* Cu3Pt on Ru(0001) at 90 °C and +0.8% strain: VASP (RPBE) minimum site-exchange energy with the second layer 1.15 eV, E_ads,CO -1.49 eV, M–CO stretching frequency of atop CO 472 cm⁻¹, C–O stretching frequency of atop CO 2048 cm⁻¹
* Pt3Ru/Ru(0001) under +2% strain: our DFT code (PBE) minimum site-exchange energy with the second layer 0.74 eV, energy of adsorbed OH above the scaling-relation value -0.18 eV, overpotential for O₂ reduction 1.32 V, overpotential for H₂ evolution 0.13 V
* Cu(111), 250 °C, 100 Pa: VASP (RPBE) minimum site-exchange energy with the second layer 0.00 eV, energy barrier for O + H 1.05 eV, log10(cleaning time/s) -0.37
* Pt/Ir/Ru(0001) (ε = −0.6%, T = 125 °C, p = 1 Pa): VASP (RPBE) minimum site-exchange energy with the second layer 0.60 eV, OH + H activation energy (E_a) 0.52 eV, log10(cleaning time/s) 2.11
* Pd3Zn/Ru(0001) at +1% strain, 285 °C: our DFT code (PBE) minimum site-exchange energy with the second layer 1.54 eV, E_ads,CO -1.45 eV, M–CO stretching frequency of atop CO 422 cm⁻¹, C–O stretching frequency of atop CO 2052 cm⁻¹
* Au3Pd/Pd/Pt(111) under −1% strain at 150 °C: RPBE minimum site-exchange energy with the second layer 0.29 eV, E_ads,CO -0.815 eV
* Pt(111), 350 °C, 100 Pa: VASP (RPBE) minimum site-exchange energy with the second layer 0.00 eV, OH + H activation energy (E_a) 0.69 eV, log10(cleaning time/s) -1.82
* Pt/Ru(0001) (ε = −2%, T = 300 °C, p = 10000 Pa): RPBE minimum site-exchange energy with the second layer 1.01 eV, energy barrier for O + H 0.70 eV, OH + H activation energy (E_a) 0.29 eV
* Au/Pt(111) at −2% strain: VASP (RPBE) minimum site-exchange energy with the second layer 0.25 eV, energy of adsorbed OH above the scaling-relation value 0.21 eV, overpotential for O₂ reduction 0.829 V, electrochemical dissolution potential 1.56 V
* Pt overlayer on Co/Ru(0001) held at 200 °C: our DFT code (PBE) minimum site-exchange energy with the second layer 0.48 eV, M–CO stretching frequency of atop CO 443 cm⁻¹, C–O stretching frequency of atop CO 2058 cm⁻¹, T_des 260 K, surface coverage of adsorbed CO 0.004 ML
* Pd3Ag on Re(0001) at 180 °C and −0.5% strain: our DFT code (PBE) minimum site-exchange energy with the second layer 1.53 eV, E_ads,CO -1.28 eV, M–CO stretching frequency of atop CO 410 cm⁻¹, C–O stretching frequency of atop CO 2036 cm⁻¹
* Pt on Ir(111) at 10000 Pa and 40 °C: RPBE minimum site-exchange energy with the second layer 0.62 eV, energy barrier for O + H 0.84 eV, OH + H activation energy (E_a) 0.28 eV
* Ir3Sn on Ir(111) at 150 °C and +1% strain: VASP (RPBE) minimum site-exchange energy with the second layer 0.93 eV, E_ads,CO -1.41 eV, C–O stretching frequency of atop CO 2039 cm⁻¹, surface coverage of adsorbed CO 0.27 ML
* Rh/Ru(0001) (ε = +1.5%, T = 290 °C, p = 10000 Pa): our DFT code (PBE) minimum site-exchange energy with the second layer 0.40 eV, energy barrier for O + H 1.25 eV, OH + H activation energy (E_a) 0.83 eV, log10(cleaning time/s) -2.51
* Os(0001) at 100 °C and 100 Pa: VASP (RPBE) minimum site-exchange energy with the second layer 0.00 eV, OH + H activation energy (E_a) 0.95 eV, log10(cleaning time/s) 6.71
* Pt3Au on Ir(111) at 120 °C and +2% strain: our DFT code (PBE) minimum site-exchange energy with the second layer 0.79 eV, T_des 408 K, surface coverage of adsorbed CO 0.49 ML
* Pd3Zn/Ag(111) at +1.5% strain, 110 °C: our DFT code (PBE) minimum site-exchange energy with the second layer -0.31 eV, M–CO stretching frequency of atop CO 427 cm⁻¹, C–O stretching frequency of atop CO 2050 cm⁻¹
* Ir/Re/Ru(0001) surface (T = 45 °C, p = 100 Pa): VASP (RPBE) minimum site-exchange energy with the second layer 0.91 eV, OH + H activation energy (E_a) 0.60 eV, log10(cleaning time/s) 6.84
* Ag3Pd on Pd(111) at 100 °C and 10000 Pa: our DFT code (PBE) minimum site-exchange energy with the second layer 0.13 eV, energy barrier for O + H 0.75 eV, OH + H activation energy (E_a) 0.75 eV, log10(cleaning time/s) -2.07
* Ir(111) facet: VASP (RPBE) minimum site-exchange energy with the second layer 0.00 eV, energy of adsorbed OH above the scaling-relation value 0.03 eV, overpotential for O₂ reduction 0.998 V, electrochemical dissolution potential 1.16 V
* Os3Pt on Os(0001) at 175 °C and 1000 Pa: VASP (RPBE) minimum site-exchange energy with the second layer 1.24 eV, energy barrier for O + H 1.43 eV, OH + H activation energy (E_a) 0.99 eV, log10(cleaning time/s) 3.96
* Pd(111) surface at a temperature of 50 °C: RPBE minimum site-exchange energy with the second layer 0.00 eV, E_ads,CO -1.64 eV
* Pd/Ru(0001) at 90 °C: RPBE minimum site-exchange energy with the second layer 1.26 eV
* Cu on Rh(111) at 10000 Pa and 190 °C: RPBE minimum site-exchange energy with the second layer 0.36 eV, energy barrier for O + H 1.21 eV
* Rh3Au on Ru(0001) at 25 °C and 1 Pa: RPBE minimum site-exchange energy with the second layer 0.62 eV, energy barrier for O + H 1.30 eV, OH + H activation energy (E_a) 0.82 eV
* Pt/Pd(111) (ε = −2%): VASP (RPBE) minimum site-exchange energy with the second layer 0.05 eV, energy of adsorbed OH above the scaling-relation value 0.30 eV, overpotential for O₂ reduction 0.501 V, overpotential for H₂ evolution 0.18 V
* −0.2% strained Ru(0001) with a surface layer of Cu and a subsurface layer of Pd (T = 190 °C): VASP (RPBE) minimum site-exchange energy with the second layer -0.22 eV, E_ads,CO -0.529 eV, M–CO stretching frequency of atop CO 380 cm⁻¹, C–O stretching frequency of atop CO 2054 cm⁻¹
* Rh/Ir(111) (ε = +2%, T = 100 °C, p = 100 Pa): our DFT code (PBE) minimum site-exchange energy with the second layer 0.02 eV, energy barrier for O + H 1.08 eV, OH + H activation energy (E_a) 0.85 eV, log10(cleaning time/s) 0.72
* Ag3Pd on Ag(111) at 150 °C and 100 Pa: our DFT code (PBE) minimum site-exchange energy with the second layer -0.27 eV, energy barrier for O + H 0.77 eV, OH + H activation energy (E_a) 0.52 eV, log10(cleaning time/s) -1.01
* Ag(111) at 300 °C and 100 Pa: VASP (RPBE) minimum site-exchange energy with the second layer 0.00 eV, energy barrier for O + H 0.61 eV, OH + H activation energy (E_a) 0.52 eV
* Pt on Ag(111) at 100 Pa and 100 °C: our DFT code (PBE) minimum site-exchange energy with the second layer -0.04 eV, energy barrier for O + H 1.75 eV, OH + H activation energy (E_a) 0.98 eV, log10(cleaning time/s) 10.5
* Pt/Re(0001) (ε = −2%, T = 25 °C, p = 1 Pa): our DFT code (PBE) minimum site-exchange energy with the second layer 0.02 eV, energy barrier for O + H 0.79 eV, OH + H activation energy (E_a) 0.40 eV